DFT results

The point defect Si_P in cubic AlP (defects of charge -1 at 1 × 10²⁰ cm⁻³, no scattering by free electrons or holes) was studied in HSE06 (partly with r²SCAN force constants) + T-matrix and Boltzmann transport (remark: the same calculation in r2SCAN missed its lab check on dopants that give free carriers; the defect's scattering is probably a little low; the change in the bonds probably reaches beyond the atoms calculated), where its lattice thermal conductivity κ_L at 200 K equals 151 W m-1 K-1, its lattice thermal conductivity κ_L at 400 K equals 64.6 W m-1 K-1 and its lattice thermal conductivity κ_L at 600 K equals 40.8 W m-1 K-1.

Within HSE06 on r²SCAN geometries, an In atom (bonded to 6 O; 3.61 Å from the defect) at an O vacancy (charge +2; the missing O was bonded to 2 Ga and 2 Zn; nearest metals Ga at 2.1 Å, Zn at 2.2 Å, Zn at 2.3 Å, Ga at 2.3 Å and In at 3.4 Å) in amorphous phase of InGaZnO4 (3 K/ps quench) (remark: such values missed their lab check, which had only other elements; a learned potential made the glass; the sign means little, as η is near 1) is found to have a ¹¹⁵In nuclear quadrupole coupling constant (C_Q) of 228 MHz.

gaseous MoCl2Br2⁻ (quartet, anion of: dibromodichloromolybdenum) was studied in r²SCAN-D4//ωB97X-D3(BJ) (remark: the doublet is spin-contaminated, so the true gap may differ much), where its E_el(doublet) − E_el(quartet) equals 0.52 eV.

the Σ3 (44-5)/(-2-27)[1-10] asymmetric tilt grain boundary in CsCl-type RhAl was studied in r2SCAN meta-GGA, where its distance from the centre of the largest interstitial void to the nearest atomic nucleus equals 2.44 angstrom.

gaseous PCl2(OEt) (name: dichloro(ethoxy)phosphine) was studied in PBE0-D3(BJ)//ωB97X-D3(BJ) (remark: not checked against measurements), where its IE_v equals 9.92 eV, its IP_ad equals 9.03 eV, its AEA equals 0.89 eV and its vertical detachment energy of the anion equals 3.13 eV.

Within r²SCAN+rVV10, the reaction [C4H9S]* + CoCp2 → C5H5* + [C4H9S]Co(C5H5) (CoCp2 = bis(cyclopentadienyl)cobalt) at a full inhibitor layer of butanethiol (bound by BuSH → C4H9S* + ½ H2; 6.1 per nm²), less one molecule per cell, on clean Cu(111) (simulation cell cross-section 1.48 nm²) (remark: an inhibitor lifts off the surface, over an unknown barrier; an unconfirmed saddle) is found to have an interatomic distance between the reacting cobalt and sulfur atoms at the transition state of 2.87 angstrom, a reacting Co-C distance at the transition state, shortest of 5 of 2.22 angstrom, a longest reacting Co–C distance at the TS (of 5) of 2.43 angstrom and an interatomic distance between the reacting carbon and copper atoms at the transition state of 2.23 angstrom.

Within LAK on r²SCAN geometries, a Ga atom (bonded to 4 O; 3.30 Å from the defect) at interstitial H (charge +1; as a hydroxyl; nearest metals Zn at 2.3 Å, In at 2.3 Å, Zn at 2.4 Å, Ga at 2.7 Å and Zn at 3.0 Å) in amorphous In-Ga-Zn oxide (In:Ga:Zn = 2:1:3) (remark: such values missed their lab check; a learned potential made the glass) is found to have a ⁷¹Ga QCC (C_Q) of 16.7 MHz.

Within ωB97M-V//ωB97X-D3(BJ), the electron-induced loss of a singly charged hydrogen cation from gas-phase V(O)H2 leaving neutral V(O)H and 2 free electrons (remark: not checked against measurements; unsure, as CCSD(T) disagrees) is found to have a 0 K thermochemical limit for the reaction of 15.81 eV.